DFT results

With DFT-r2SCAN, we obtain for a substitutional Nb impurity at the Sn site in rutile tin dioxide (P42/mnm, tetragonal) (net charge +1 e) (remark: such values missed their lab check, which had only other elements) an initial-state Sn 3d core-level binding-energy shift relative to the perfect crystal, averaged over 2 atoms 3.2 Å from the defect center of 0.55 eV and an initial-state Sn 3d core-level binding-energy shift relative to the perfect crystal, averaged over 3 atoms 3.7 Å from the defect center of 0.35 eV.
Calculations on an In atom (with a share of the trapped electrons; neighbours O at 2.07, 2.10, 2.13 and 2.15 Å; nearest metal In at 3.05 Å; 4.56 Å from the defect) at interstitial H (charge -1; as a hydroxyl; nearest metals Ga at 2.4 Å, Ga at 2.5 Å, Zn at 2.5 Å, Zn at 2.7 Å and In at 2.9 Å) in reduced-density amorphous InGaZnO4 (ρ = 5.53 g cm⁻³) with LAK ΔSCF on r2SCAN geometries (remark: not checked against measurements; a learned potential made the glass; metals trap two of the electrons, and in HSE06 such forms are almost never as stable as charge +1; includes a lasting rearrangement of the glass; without the cell's charged background, about 0.2 eV higher per unit of positive charge) yield an In 3d binding energy relative to the average for indium in the defect-free film of -0.15 eV.
With DFT-r2SCAN, we obtain for interstitial O at the Σ7 (321)[-111] symmetric tilt grain boundary in CsCl-type NiAl (one impurity atom per 0.92 nm²) (remark: not checked against measurements) a minimum segregation energy over all sites, referenced to an interstitial site in bulk NiAl (negative = attractive) of -1.55 eV.
Calculations on the aqueous-phase deprotonation reaction [InF(H2O)5]²⁺ → [InF(OH)(H2O)4]⁺ + H⁺ with ωB97M-V/SMD//B3LYP-D4 with 12 explicit outer waters (remark: this method missed its lab check; the method's mean absolute error on like measurements is 1.6 log units) yield a negative base-10 logarithm of the acid dissociation constant at 25 °C of 4.2 and a standard reaction Gibbs energy at 25 °C of 24.1 kJ/mol.
With PBE0-D3(BJ)//ωB97X-D3(BJ), we obtain for the gas-phase ion-pair formation e⁻ + WCl2Br2 → WCl2Br⁺ + Br⁻ + e⁻ (remark: not checked against measurements; a ground state's spin is unsure) a 0 K thermochemical limit for the reaction of 8.13 eV.
Calculations on dissociation of adsorbed CH2CH(O)CH2NC into adsorbed CH2CHCH2NC and an adsorbed O atom on Ni-terminated δ-Ni2Si(100) (axes b < a < c) with r2SCAN+rVV10//rev-vdW-DF2 (remark: the same calculation in rev-vdW-DF2 missed its lab check) yield an ETS − EIS, with the adsorbed reactant as initial state of 0.53 eV.
Calculations on intact adsorbed SiH2Cl2 on non-crystalline Si3N4 functionalized with NH2 at 4.3 groups/nm² and NH at 4.3 groups/nm² (adsorbate coverage of 0.86 per nm²) with r2SCAN on r2SCAN+rVV10 geometries (remark: one small patch, and a learned potential made the glass; the surface is metastable, as it has a lower form) yield a change in the vacuum energy level from the adsorbate-free to the adsorbate-covered surface of 1.11 eV.
With DFT-r2SCAN, we obtain for Mg on Al's site next to interstitial H in wurtzite AlN (P63mc) (charge 0) (remark: such values missed their lab check, which had only other elements) an initial-state Al 2p core-level binding-energy shift relative to the perfect crystal, averaged over 3 atoms 2.1 Å from the defect center of 0.39 eV and an initial-state Al 2p core-level binding-energy shift relative to the perfect crystal, averaged over 3 atoms 3.9 Å from the defect center of 0.16 eV.
With ωB97M-V//PBE0-D3(BJ), we obtain for the gas-phase reaction Si2H6 + NH3 → SiH2(SiH3)(NH2) + H2 (remark: not checked against measurements; the barrier from the reactants' complex may be much higher) a ΔH^‡ at 298 K for one step, referenced to isolated reactants of 160.5 kJ/mol, a Gibbs free energy of activation at 298 K and 1 bar (one step, relative to separated reactants) of 201 kJ/mol, a Gibbs free energy of activation at 500 K and 1 bar (one step, relative to separated reactants) of 228 kJ/mol and a Gibbs free energy of activation at 700 K and 1 bar (one step, relative to separated reactants) of 255 kJ/mol.
With r2SCAN on r2SCAN+rVV10 geometries, we obtain for an O atom (in Cl3H3HfO4Ta; bonded to Ta and Hf; accepting an H bond from O) of the adsorbed product of the step Ta-O-H* + HfCl4 → Ta-O-HfCl3* + HCl (earlier: TaCl5 binds at O-H and loses Cl as HCl, then H2O replaces the grafted group's Cl with OH, releasing HCl (four times)) on (101)-oriented α-cristobalite SiO2 with a single-silanol surface concentration of 4.9 × 10¹⁴ cm⁻² (adsorbate coverage of 0.61 per nm²) (remark: the product may have lower forms) a ground-state Bader charge of O of -1.18 e, a final-state partial charge on O from Bader analysis, including the charge of the core hole of -0.72 e and a number of electrons gained by the adsorbate on core-hole formation from Bader analysis, which overestimates the charge transfer of 0.16.
Calculations on gaseous Rh(N2) (name: (dinitrogen)rhodium) with B2GP-PLYP-D3(BJ)//ωB97X-D3(BJ) (remark: not checked against measurements) yield a vertical ionization energy of 7.51 eV, an adiabatic ionization energy (AIE) of 7.41 eV, an electron affinity (vertical) of 0.56 eV, an AEA of 1.21 eV and a VDE of the anion of 1.22 eV.
With PBE0-D3(BJ), we obtain for gaseous CoCl2(PH3) a shortest Co-Cl bond length (center to ligand) of 2.133 angstrom, a longest Co-Cl bond length, centre to ligand of 2.144 angstrom, a distance from the central Co to the ligand P atom of 2.394 angstrom, an intrinsic atomic orbital charge on the central Co of 1.12 e and a Bader partial charge on the Co centre of 1.08 e.
With LAK on r2SCAN geometries, we obtain for an O atom (neighbours Ga at 1.83 Å (which has 3 O), Ga at 1.84 Å (4 O), Zn at 2.05 Å (4 O); 3.64 Å from the defect) at an O vacancy (charge +1; the missing O was bonded to 1 In, 1 Ga and 2 Zn; nearest metals Zn at 2.2 Å, Ga at 2.3 Å, In at 2.5 Å, Zn at 2.7 Å and Zn at 2.9 Å) in a-In–Ga–Zn–O with cation ratio In:Ga:Zn = 1:1:2 (remark: not checked against measurements; a learned potential made the glass; this form is never the stable one in HSE06) a Fermi contact coupling A_iso of ¹⁷O of -65.2 MHz, a ¹⁷O hyperfine tensor eigenvalue closest to zero of -49.5 MHz, an intermediate-magnitude ¹⁷O A-tensor principal component of -49.7 MHz and a ¹⁷O hyperfine coupling Azz (largest-magnitude principal value) of -96.4 MHz.
Calculations on the gas-phase dissociative electron attachment e⁻ + RhI4 → RhI3⁻ + I with CCSD(T)//ωB97X-D3(BJ) (remark: not checked against measurements; a large triples correction; a ground state's spin is unsure) yield a 0 K thermochemical limit for the reaction of -2.32 eV.
Calculations on a single Ti adatom on 4% biaxially tensile-strained freestanding monolayer 2H-WS2 with rev-vdW-DF2 (remark: not checked against measurements) yield a binding energy of the free neutral atom to the sheet (positive if bound) of 3.42 eV.
Calculations on CH3CH2CH(ads) on TiSi2(021) (C49 structure, Si termination, a < c < b) with rev-vdW-DF2 yield a shortest C-Si distance (adsorbate C, surface Si) of 1.85 angstrom, a shortest C-Ti distance (adsorbate C, surface Ti) of 2.23 angstrom, a maximum C–H bond distance in the adsorbate of 1.11 angstrom and a longest carbon-carbon bond length in the adsorbate of 1.53 angstrom.